First-principles data

At the PBEsol level, a (001) film of Fe2Pd8Au (about 12 Å thick (on the ordered crystal's own axes), with Ni for the outermost Pd) shows a net magnetic moment μ of 0.86 Bohr magnetons per atom.
According to HISS+SOC, a two-dimensional (2D) nanosheet of Te$_2$Se (P6$_3$mc) (thickness of 4 layers) has a calculated bandgap of 0.00 eV.
According to HSE06, a neutral Sr interstitial in NaSrVF6 (P312) (27-atom cell, from the pure elements) (remark: doubtful: it includes the strain energy of another functional's geometry) has a formation enthalpy of -0.83 eV.
At the LDA level, B33 HfPt shows a N(E) within ~0.4 eV of E$_F$ of 0.498 states/eV per atom.
According to PBEsol, SnSi$_4$C(100) surface (Imm2) (thickness t = 5.4 Å) has a vacuum work function of 4.92 eV.
According to vdW-DF-cx, NaCl-type magnesium telluride has an arithmetic mean of the Voigt and Reuss shear moduli of 33.71 GPa, a Hill Young's modulus E$_H$ of 82.13 GPa, an elastic constant C$_{11}$ of 99.65 GPa, an elastic constant C$_{12}$ of 23.05 GPa, an elastic constant C$_{44}$ of 30.82 GPa and a ν$_H$ of 0.218.
According to r2SCAN, Rb$_2$NbCl$_4$Br$_2$ (I4/mmm) has a volume per atom of 30.0 Å³/atom.
At the r2SCAN level, a gallium-for-gold substitution ($\mathrm{Ga_{Au}}$) in TiRhPtAu (I$\bar{4}$m2) (site fraction 1/8) shows a ΔE$_{sub}$ of -1.51 eV.
At the PBEsol level, a niobium-for-titanium substitution ($\mathrm{Nb_{Ti}}$) in Ti$_2$IrRhCo$_2$Al$_2$ (P$\bar{4}$m2) (site fraction 1/8) shows a ΔE$_{sub}$ of 1.22 eV.
At the SevenNet-l3i5 (machine-learned potential) level, ordered Mn$_2$Ga$_{0.5}$Al$_{2.5}$ (C2/m) shows a heat of formation of -0.24 eV per atom.
According to r2SCAN, Ag2Cu4Al (R3m) has a volume per atom of 13.8 Å³/atom.
At the HSE06 level, HgSbTeI(010) surface (Cm) (thickness t = 4.2 Å) shows a calculated bandgap of 2.30 eV.